Simulation summary

[transition-state theory on r²SCAN+rVV10] Si(001)-(2×1):H, reaction SnCl2(g) + H* → SnHCl2* (insertion in a surface bond) at a surface Ge atom next to Ge, lateral cell size 2.36 nm² (remark: not checked against measurements): log10(kf/s⁻¹) at 800 °C starting from the adsorbed pre-reaction complex = 6.5, log10(kf/s⁻¹) at 1000 °C starting from the adsorbed pre-reaction complex = 7.6